LiSr4Mo3O12 [Im-3m] was studied in r2SCAN+U, where its absolute difference between majority- and minority-spin VBM energies equals 1.46 eV and its width of the fully spin-polarized energy window above the CBM equals 0.22 eV.
Within r²SCAN, Ba4Nb2TcO12 [R3m] is found to have an absolute difference between majority- and minority-spin VBM energies of 1.57 eV and a width of the fully spin-polarized energy window above the CBM of 0.33 eV.
Within r2SCAN+U+rVV10, Fr2NiBr5 [I4mm] is found to have an absolute difference between majority- and minority-spin VBM energies of 0.04 eV and a width of the fully spin-polarized energy window above the CBM of 1.56 eV.
K3LaNp2Te6 [C2/m] was studied in r2SCAN+rVV10, where its absolute difference between majority- and minority-spin VBM energies equals 0.91 eV and its width of the fully spin-polarized energy window above the CBM equals 0.30 eV.
Li2CeYF8 [I-4] was studied in r2SCAN+U, where its absolute difference between majority- and minority-spin VBM energies equals 4.55 eV and its width of the fully spin-polarized energy window above the CBM equals 0.87 eV.
Within r2SCAN+U, K2FeCl2F2 [C2/m] is found to have an absolute difference between majority- and minority-spin VBM energies of 0.89 eV and a width of the fully spin-polarized energy window above the CBM of 0.37 eV.
Within r2SCAN+rVV10, C20H14CuO10 [P-1] is found to have an absolute difference between majority- and minority-spin VBM energies of 0.45 eV and a width of the fully spin-polarized energy window above the CBM of 0.42 eV.
Within r²SCAN, Na2Yb(CO3)2F [C2/c] is found to have an absolute difference between majority- and minority-spin VBM energies of 0.09 eV and a width of the fully spin-polarized energy window above the CBM of 4.80 eV.
Mo2O2(PO4)(P2O7) [P-1] was studied in r2SCAN+U, where its absolute difference between majority- and minority-spin VBM energies equals 1.41 eV and its width of the fully spin-polarized energy window above the CBM equals 0.02 eV.
Within r2SCAN+rVV10, PaSe2BrCl [P-1] is found to have an absolute difference between majority- and minority-spin VBM energies of 1.53 eV and a width of the fully spin-polarized energy window above the CBM of 0.37 eV.
EuFeP2O7 [P-1] was studied in r2SCAN+U, where its absolute difference between majority- and minority-spin VBM energies equals 4.16 eV and its width of the fully spin-polarized energy window above the CBM equals 0.52 eV.
C32H30CoN2O10 [P-1] was studied in r2SCAN+rVV10, where its absolute difference between majority- and minority-spin VBM energies equals 0.54 eV and its width of the fully spin-polarized energy window above the CBM equals 0.41 eV.